DFT results

Formula  Method  Average electron speed at the Fermi level [10⁵ m/s]  Free-carrier plasma energy averaged over all directions [eV]  ωp (basal plane) [eV]  Unscreened plasma frequency along c [eV]  Direction-averaged ρλ [10⁻¹⁶ Ω m²]  Product of resistivity and electron mean free path in the ab plane [10⁻¹⁶ Ω m²]
L11 PtCu  GGA-PBEsol  7.469  7.062  7.899  4.985  8.046  6.568